Computed values

With HSE06, we obtain for an iridium-for-hafnium substitution in baddeleyite-type HfO₂ (charge -2, spin 1/2, about C1 symmetry, nucleus: O with 1 Ir at 1.99 Å and 3 Hf at 2.11 to 2.25 Å, 1.99 Å from the atom with the most spin) (remark: this charge is never the stable one) an integrated p spin density inside the atomic PAW sphere of 0.033 electrons.